Calculated properties

We ran DFT (r2SCAN) on a neutral indium vacancy defect (VIn) (site 2 of 2) in ScIn₂GaO₆ [No. 146] (40-atom cell) and found that its total spin magnetic moment of the cell is 3 Bohr magnetons and its maximum local spin moment is 0.486 Bohr magnetons.
When a lanthanum dopant on a barium site (LaBa) in Ba₂ZrPbO₆ [No. 225] (1 in 8) is calculated with DFT (PBE) (remark: doubtful: the moment doesn't fit the electron count, so bands are partly filled on this k-mesh), the total spin magnetic moment of the cell is 0.630 Bohr magnetons and the maximum local spin moment is 0.026 Bohr magnetons.
When a neutral oxygen vacancy defect (VO) in zinc chromite [No. 141] (28-atom cell) is calculated with DFT (r2SCAN), the total spin magnetic moment of the cell is 0.000 Bohr magnetons and the maximum local spin moment is 2.443 Bohr magnetons.
We ran DFT (r2SCAN) on a phosphorus dopant on a sulfur site (PS) in O3-type sodium chromium disulfide (12.5% P) and found that its total spin magnetic moment of the cell is 11 Bohr magnetons and its maximum local spin moment is 3.078 Bohr magnetons.